ordered GaSb0.5P0.5 (I-42d), Sb_Ga defect by r2SCAN with HSE06 band edges (remark: further charges may be stable) => N_unpaired (q = +2) 0.00, N_unpaired (q = +1) 1, N_unpaired (q = 0) 0.00, N_unpaired (q = -2) 0.00
Sc2SbSe (Pmmn) by r²SCAN => ΔE_f -1.5 eV/atom